DFT results

Co4RhIr3 (C2/m) by r²SCAN → Drude plasma energy ħΩ_p 4.30 eV, √⟨v_F²⟩ 2.89 ×10⁵ m/s, product of electrical resistivity ρ and carrier mean free path λ 8.46 ×10⁻¹⁶ Ω m², ħω_p,min 2.48 eV, ωp,max 5.50 eV, best-axis ρλ 5.51 ×10⁻¹⁶ Ω m²
Mg12InGa6 (R-3) by r²SCAN → D(EF) 0.35 per eV per atom
La5P4Te (Immm) by r2SCAN+rVV10 → Te 5s-band center vs. EF (occupied states) -11.84 eV, 5p orbital population per Te atom (occupied states) 4.3, Te 5p-band center vs. EF (occupied states) -3.62 eV
ScHfZrCu (P4mm) by r²SCAN → Fermi-level density of states g(EF) in the presence of SOC 0.99 per eV per atom, E_coh (SOC) 4.98 eV/atom